Q: What does optB88-vdW//rev-vdW-DF2 give for CH₃C(O)O(ads) → CH₂C(O)O(ads) + H(ads) on the Ru(101̄5) surface (remark: the same calculation in rev-vdW-DF2 missed its lab check)?
A: The activation barrier from the adsorbed reactant is 1.09 eV.

Q: What does RPBE give for the point defect Ir_Au in gold (Fm3̄m, No. 225) (remark: the same calculation in PBEsol missed its lab check)?
A: The relaxation volume is -4.4 Å³, the slope of the formation energy with tensile biaxial strain in the (111) plane is 19 meV/% and the slope of the formation energy with tensile strain under uniaxial stress along [100] is 3 meV/%.

Q: What does r2SCAN-D4//ωB97X-D3(BJ) give for the gas-phase ligand exchange Pt(CH3)2(CO)2 + BH3 → PtH(CH3)(CO)2 + BH2CH3 (remark: not checked against measurements)?
A: The reaction enthalpy at 298 K is -59.0 kJ/mol.

Task: estimate the ωB97M(2)//PBE0-D3(BJ) result for the gas-phase reaction Al(C2H5)I2 → Al(C2H5)I + I (remark: not checked against measurements).
Answer: reaction enthalpy at 298 K 345.1 kJ/mol

Task: estimate the r2SCAN+rVV10 result for a surface Si atom (bonded to 2 O and C, and to O of the adsorbate; 1.9 Å below the adsorbate-free surface's top heavy atom) beside reacted OH (bonded to the surface, from which CH3 came loose) on amorphous SiO2 with 4.1 Si-CH3 per nm² (coverage 0.69 per nm²) (remark: one small patch, and a learned potential made the glass; other products may be lower).
Answer: shortest bond length Si-O 1.62 Å, longest bond length Si-O 1.64 Å, bond length Si-C 1.84 Å and bond length Si-O (to the adsorbate) 1.64 Å

Q: What does r2SCAN ΔSCF on r2SCAN+rVV10 geometries give for a C atom (bonded to 3 H and C) of intact adsorbed acetic acid on bare Ir(111) surface (at a coverage of 0.98/nm²) (remark: not checked against measurements; the hole is probably overscreened in this small cell; a charge-transfer final state, so the main line may lie higher)?
A: The core-level C 1s binding-energy shift (relative to C bonded to 3 H and C in gaseous AcOH, after adding the adsorbate-free surface's work function) is -0.31 eV and the final-state (screening) part of the C 1s shift (relative to C bonded to 3 H and C in gaseous AcOH, after adding the adsorbate-free surface's work function) is -1.69 eV.

Task: estimate the DFT (PBEsol) result for MgO (halite structure) (pseudomorphic (001) layer, equibiaxial strain -2%, crystal symmetry I4/mmm, pseudocubic axis convention a ≤ b) (remark: the same calculation in PBEsol on the r2SCAN+rVV10 structure missed its lab check).
Answer: optical permittivity along a 3.11, optical permittivity along b 3.11 and optical permittivity along c 3.20

Task: estimate the B2GP-PLYP-D3(BJ)//ωB97X-D3(BJ) result for gaseous RhBr (name: rhodium monobromide) (remark: the singlet is spin-contaminated, so the true gap is probably about twice this).
Answer: electronic energy of the singlet relative to the triplet 0.36 eV

Q: What does optB88-vdW//rev-vdW-DF2 give for the reaction 1/2 [Cu(iPr-amd)]2(g) + 3 Al(CH3)3(g) → CuAl2(s) + Al(iPr-amd)(CH3)2(g) + 7/4 C2H4(g) + 7/2 CH4(g) (iPr-amd: N,N'-diisopropylacetamidinate) (remark: this method missed its lab check, putting depositions too far uphill)?
A: The electronic reaction energy is -2.79 eV, the reaction free energy with each gas at 1 bar (200 °C) is -3.79 eV, the reaction free energy with each gas at 1 bar (300 °C) is -4.01 eV and the reaction free energy with each gas at 1 bar (400 °C) is -4.21 eV.

Task: estimate the r2SCAN meta-GGA result for an O atom (bonded to 2 In and 1 Ga; 3.93 Å from the defect) at an O vacancy (charge +2; the missing O was bonded to 2 Ga and 1 Zn; nearest metals Zn at 2.3 Å, Ga at 2.5 Å, Ga at 2.7 Å, In at 3.3 Å and Ga at 3.8 Å) in amorphous InGaZnO4 of low density (5.24 g/cm³) (remark: not checked against measurements; a learned potential made the glass; includes a lasting rearrangement of the glass; without the cell's charged background, about 0.2 eV higher per unit of positive charge; with the core hole its sign may differ).
Answer: initial-state O 1s binding-energy shift (relative to its element's mean in the defect-free film) 0.01 eV and initial-state O 1s binding-energy shift (relative to the same atom without the defect) 0.02 eV

Task: estimate the HSE06 + Boltzmann transport with a constant mean free path result for inverse perovskite Ba3PbO (Pm-3m) (r2SCAN structure) (remark: not checked against measurements; without dispersion, so weakly bound layers or chains may lie too far apart; its Fermi surface is small, so slight doping could change this greatly; it has a gap, or nearly one, in some functional, so may be no metal).
Answer: transverse orbital magnetoresistance Δρ/ρ (averaged over three axes, with field times mean free path at 100 T nm) 23 %, transverse orbital magnetoresistance Δρ/ρ (averaged over three axes, with field times mean free path at 1000 T nm) 590 %, longitudinal orbital magnetoresistance Δρ/ρ (averaged over three axes, with field times mean free path at 100 T nm) 3.4 % and longitudinal orbital magnetoresistance Δρ/ρ (averaged over three axes, with field times mean free path at 1000 T nm) 14 %

Task: estimate the LAK with a full core hole on r2SCAN geometries result for an O atom (neighbours Ga at 1.86 Å (which has 4 O), In at 2.10 Å (5 O), In at 2.27 Å (6 O); 2.73 Å from the defect) at an O vacancy (charge +2; the missing O was bonded to 1 In, 1 Ga and 2 Zn; nearest metals Zn at 2.0 Å, Zn at 2.3 Å, In at 2.6 Å, Ga at 2.9 Å and Ga at 3.2 Å) in amorphous In-Ga-Zn oxide (In:Ga:Zn = 5:1:3) (remark: such values missed their lab check; a learned potential made the glass; includes a lasting rearrangement of the glass).
Answer: shift of the onset of the O K-edge absorption (relative to the same atom without the defect) -0.60 eV and shift of the centroid of the O K-edge absorption (relative to the same atom without the defect) -0.20 eV

Task: estimate the r2SCAN meta-GGA result for an O atom (bonded to 3 In and 1 Ga; 3.31 Å from the defect) at an O vacancy (charge 0; the missing O was bonded to 2 In and 2 Zn; nearest metals In at 1.8 Å, Zn at 2.0 Å, Zn at 2.1 Å, In at 2.4 Å and Zn at 3.2 Å) in a-InGaZnO (In:Ga:Zn = 3:1:1) (remark: not checked against measurements; a learned potential made the glass; with the core hole its sign may differ).
Answer: initial-state O 1s binding-energy shift (relative to its element's mean in the defect-free film) 0.21 eV and initial-state O 1s binding-energy shift (relative to the same atom without the defect) 0.07 eV

Q: What does r2SCAN ΔSCF give for an O atom (bonded to 1 Nb at 2.04 Å and 3 Mo at 2.09 to 2.16 Å; bonded to the added Nb; 1.3 Å outside the electrode's outer plane) at Nb on Al's site (2.1 Å into the amorphous Al2O3 from the electrode's outer plane) in a stack of a-Al₂O₃ between two Mo(110) contacts (6.2 extra O/nm²) (remark: atoms' shifts narrowly missed their lab check; one small model of the interface; the stack has a lower, rebuilt form; the shift's zero is unsure by a few tenths of an eV)?
A: The core-level O 1s binding-energy shift (relative to the mean line 3 to 5.5 Å from the metal in the amorphous Al2O3 without the defect) is -0.91 eV.

Task: estimate the ωB97M-V//ωB97X-D3(BJ) result for cleavage of the GeH(PH₃)–H bond in gas-phase GeH₂(PH₃) (remark: not checked against measurements).
Answer: bond dissociation energy at 0 K 2.92 eV

Q: What does RPBE at r2SCAN's lattice give for interstitial B in monoclinic HfO2 (P21/c) (charge +1, C1 symmetry, local vibrational mode: the 2nd highest of 2, an asymmetric O-B-O stretch) (remark: its lab check passed, but had no case like this)?
A: The harmonic wavenumber is 989 cm-1.

Q: What does PBE0-D3(BJ)//ωB97X-D3(BJ) give for the gas-phase dissociative electron attachment e⁻ + AsMe2(SMe) → AsMe(SMe)⁻ + CH3 (remark: not checked against measurements)?
A: The thermochemical threshold energy at 0 K is 1.45 eV.

Q: What does rev-vdW-DF2 give for CH3Cl adsorbed on Cu(111)?
A: The zero-point energy change on adsorption is 0.02 eV, the net Bader charge on the adsorbate is 0.01 e, the work function change on adsorption (one adsorbate per 0.9 nm²) is -0.72 eV and the highest harmonic wavenumber of the adsorbate is 3084 cm-1.

Task: estimate the r2SCAN+rVV10 result for acetylacetone (enol) adsorbed on bare rutile SnO2(110) (adsorbed as the whole molecule, 0.78 per square nanometre) (remark: at best metastable, as a reacted form is lower in r2SCAN+rVV10).
Answer: shortest bond from adsorbate O to surface Sn 2.19 Å, largest change in C-O bond length on adsorption 0.037 Å, largest change in O-H bond length on adsorption -0.025 Å and largest change in C-C bond length on adsorption -0.019 Å

Q: What does DFT (PBEsol) give for a pseudomorphic Al overlayer on Nb(100) (remark: the same calculation in r2SCAN+rVV10 missed its lab check on wetting)?
A: The energy per atom to add monolayer 1 from the unstrained bulk metal (negative if it wets) is -1.24 eV, the energy per atom to add monolayer 2 from the unstrained bulk metal is 0.23 eV, the energy per atom to add monolayer 3 from the unstrained bulk metal is -0.10 eV, the change in surface energy from the first monolayer, against the bulk metal is -1.85 J/m², the binding energy per atom of the first monolayer against free atoms (positive if bound) is 5.05 eV and the energy per atom to bury the first monolayer under the substrate's top layer is 1.24 eV.

Q: What does r2SCAN+rVV10 give for Y/Ta-codoped ZrO₂ in the antipolar Pbca phase, 6.25 cation% Y and 6.25 cation% Ta (in-plane lattice fixed to the polar phase's (001) plane at 0% biaxial strain, most stable orientation of this phase, one Zr₂₈Y₂Ta₂O₆₄ special quasirandom structure)?
A: The mean Bader charge of Y is 2.25 e, the mean Bader charge of Zr is 2.69 e, the mean Bader charge of Ta is 3.04 e and the mean Bader charge of O is -1.34 e.

Task: estimate the PBEsol on r2SCAN geometries result for Mn migration by the vacancy mechanism in Ti2N (P42/mnm) (on Ti's site, paired with a vacancy of Ti, rich limits set by the pure elements or spontaneous vacancies, ignoring other compounds) (remark: the same calculation in r2SCAN missed its lab check; diffusion in real samples may be far faster).
Answer: activation energy of diffusion with equilibrium vacancies (Ti-rich) 6.06 eV and activation energy of diffusion with equilibrium vacancies (N-rich) 3.86 eV

Task: estimate the DD-PBE0 result for Cl_O in amorphous In-Zn oxide (In:Zn = 1:2) (first coordination shell of the O site before defect formation: Zn 2.02 Å, In 2.09 Å, In 2.13 Å, Zn 2.22 Å) (remark: a learned potential made the glass; not checked against measurements; one site in one model; may include the glass's own relaxation; the ion has left its site, so it's more like an interstitial near a neutral vacancy).
Answer: transition level below conduction band (+1/-1) 0.10 eV

Task: estimate the rev-vdW-DF2 result for the cyclo[CH₂CH₂CH₂CH₂CH₂CH₂CH₂CH₂] ring adsorbed on Si-terminated PtSi(011) (b < a < c setting) (remark: this method missed its lab check).
Answer: adsorption energy (negative if bound) -0.58 eV and formation energy (against CH4(g) and H2(g)) 4.88 eV